HSE run on monoclinic zirconia, O-site C neighboring Zr-site Nb (C_O–Nb_Zr), charge -2, spin 1/2, on the O site with 4 Zr at a mean 2.21 Å, about C1 symmetry, nucleus: Zr with 7 O at 2.06 to 2.27 Å, 3.46 Å from the atom with the most spin (remark: hardly checked against measurements for such a metal; the isotropic part is numerically unsure by about 3 MHz; the isotropic part lacks core polarization) finished: A(⁹¹Zr) principal value (smallest in magnitude) = -5.12 MHz, ⁹¹Zr hyperfine interaction tensor eigenvalue of second-largest magnitude = -5.69 MHz, ⁹¹Zr principal hyperfine coupling constant of largest magnitude = -6.06 MHz